Simulation summary

formula  case  method  remark  q<sub>B</sub>(reacting O, TS) from Bader charge analysis [e]  q<sub>B</sub>(reacting H, TS) from Bader charge analysis [e]  q<sub>B</sub>(reacting Ta, TS) from Bader charge analysis [e]  q<sub>B</sub>(reacting N, TS) from Bader charge analysis [e]
amorphous SiO2 with 4.1 OH per nm²  reaction O-H* + Ta(NMe2)5 → O-Ta(NMe2)4* + HNMe2 (Ta(NMe2)5 = pentakis(dimethylamido)tantalum), 1.45 nm² cell  r²SCAN+rVV10  one patch of a glass that a learned potential made; the slab has a lower form  -1.55  0.60  2.64  -1.23